Computed values

Pb2AuI7 (space group P-1); r2SCAN+SOC (remark: doubtful); mean electron mass: 0.79 electron masses
Nb2Sn3S6Se4 (space group Cm), two-dimensional (2D) nanosheet, 2 layers thick; rVV10 (remark: doubtful: the gap is so narrow that the bands may be inverted); mean electron mass: 0.35 electron masses
KNa2P (space group Fm-3m); r2SCAN; mean electron mass: 0.17 electron masses
Sn2ZnO3 (space group Pmn2_1); r2SCAN; mean electron mass: 0.44 electron masses
ZnCdSn2S2Cl4 (space group C2/m); MS-B86bl; mean electron mass: 0.74 electron masses
B4P2AsSb (space group Cm); r2SCAN (remark: doubtful); mean electron mass: 0.29 electron masses
Cs2SrSn2Se4 (space group C2/m); PBEsol+D3; mean electron mass: 0.33 electron masses
HfSn2GeO8 (space group Immm); PBEsol; mean electron mass: 0.26 electron masses
Ba2InGaO5 (space group Cm); HSE06; mean electron mass: 0.34 electron masses
Zr2Pt2AlBi (space group I-42d); r2SCAN; mean electron mass: 0.76 electron masses
BeZn3SeTe3 (space group Cm); SG4; mean electron mass: 0.15 electron masses
K6H4ClF (space group C2/m); vdW-DF3-opt1; mean electron mass: 0.54 electron masses
In2Ga2AlN5 (space group C2); MS1; mean electron mass: 0.13 electron masses
Ba2SiS4 (space group Ama2); TASK (remark: doubtful); mean electron mass: 0.70 electron masses
In3GaSe4 (space group Cm); HISS+SOC; mean electron mass: 0.14 electron masses
AgLiCdSiSe3S (space group P1); PBEsol; mean electron mass: 0.18 electron masses